DFT (PBEsol) gives the (001) surface of CdSb [Pbca] (12.8 Å film) a mean nearest-neighbour (NN) spacing of 2.779 angstrom, a slab thickness d between the centres of the outermost atoms of 10.72 angstrom and a shortest interatomic distance of 2.749 angstrom.
r2SCAN+rVV10 predicts that a sheet of BN [P-6m2] (2 layers) has a mean nearest-neighbour (NN) spacing of 1.444 angstrom, a distance between the outermost atomic planes of 3.292 angstrom and an average interlayer spacing of 3.290 angstrom.
DFT (r2SCAN) predicts that a (100)-oriented surface of tetragonal Ag2S [P4_32_12] (8.9-Å-thick slab) has a mean nearest-neighbour (NN) spacing of 2.448 angstrom, a slab thickness d between the centres of the outermost atoms of 7.770 angstrom and a shortest interatomic distance of 2.374 angstrom.
DFT (PBEsol) predicts that a (100)-oriented surface of orthorhombic Al3Cu2Ir [Cmmm] (4.2-Å-thick slab) has a mean nearest-neighbour (NN) spacing of 2.532 angstrom, a slab thickness d between the centres of the outermost atoms of 2.312 angstrom and a shortest interatomic distance of 2.494 angstrom.
DFT (PBE) gives a (11-20)-oriented surface of hexagonal ordered Rb3P0.5As0.5 [P-6m2] (9.2-Å-thick slab) a mean nearest-neighbour (NN) spacing of 3.448 angstrom, a slab thickness d between the centres of the outermost atoms of 7.023 angstrom and a shortest interatomic distance of 3.386 angstrom.
DFT (PBE) predicts that a (010)-oriented surface of monoclinic Bi2Sb2Se3Te3 [Cm] (6.3-Å-thick slab) has a mean nearest-neighbour (NN) spacing of 2.732 angstrom, a slab thickness d between the centres of the outermost atoms of 4.734 angstrom and a shortest interatomic distance of 2.499 angstrom.
DFT (PBEsol) predicts that a (11-20)-oriented surface of trigonal ordered Al0.5Ga0.5N [P3m1] (6.3-Å-thick slab) has a mean nearest-neighbour (NN) spacing of 1.843 angstrom, a slab thickness d between the centres of the outermost atoms of 4.821 angstrom and a shortest interatomic distance of 1.797 angstrom.
DFT (r2SCAN) gives a (100)-oriented surface of monoclinic PdP2 [C2/c] (8.8-Å-thick slab) a mean nearest-neighbour (NN) spacing of 2.234 angstrom, a slab thickness d between the centres of the outermost atoms of 5.977 angstrom and a shortest interatomic distance of 2.199 angstrom.
DFT (PBEsol) predicts that the (100) surface of Hf4N3 [I4/mmm] (6.7 Å film) has a mean nearest-neighbour (NN) spacing of 2.184 angstrom, a slab thickness d between the centres of the outermost atoms of 4.767 angstrom and a shortest interatomic distance of 2.117 angstrom.
DFT (PBE) predicts that the (11-20) surface of C3Si5 [R3m] (4.8 Å film) has a mean nearest-neighbour (NN) spacing of 1.812 angstrom, a slab thickness d between the centres of the outermost atoms of 4.553 angstrom and a shortest interatomic distance of 1.370 angstrom.
DFT (PBEsol) gives a (100)-oriented surface of orthorhombic Sn2La [Cmmm] (4.5-Å-thick slab) a mean nearest-neighbour (NN) spacing of 3.087 angstrom, a slab thickness d between the centres of the outermost atoms of 3.326 angstrom and a shortest interatomic distance of 2.970 angstrom.
DFT (r2SCAN) gives the (100) surface of TiNbO4 [Cmmm] (9.9 Å film) a mean nearest-neighbour (NN) spacing of 1.921 angstrom, a slab thickness d between the centres of the outermost atoms of 9.135 angstrom and a shortest interatomic distance of 1.823 angstrom.
DFT (PBE) gives the (001) surface of rock-salt ZrN [Fm-3m] (13.8 Å film) a mean nearest-neighbour (NN) spacing of 2.236 angstrom, a slab thickness d between the centres of the outermost atoms of 11.56 angstrom and a shortest interatomic distance of 2.138 angstrom.
rev-vdW-DF2 predicts that a free-standing 2D crystal of 2H graphite (C) (2-layer) has a mean nearest-neighbour (NN) spacing of 1.424 angstrom, a distance between the outermost atomic planes of 3.328 angstrom and an average interlayer spacing of 3.327 angstrom.
DFT (PBE) gives a (101)-oriented surface of ThCr2Si2-type Fe2BaAs2 (7.6-Å-thick slab) (remark: doubtful) a mean nearest-neighbour (NN) spacing of 2.485 angstrom, a slab thickness d between the centres of the outermost atoms of 5.709 angstrom and a shortest interatomic distance of 2.250 angstrom.
DFT (PBEsol) gives a (110) film of Ta (about 14 Å thick, with Au for the outermost Ta) a mean nearest-neighbour (NN) spacing of 2.782 angstrom, a distance between the outermost atomic planes of 11.33 angstrom and a nearest-neighbour distance from a substitution site to the rest of the slab of 2.769 angstrom.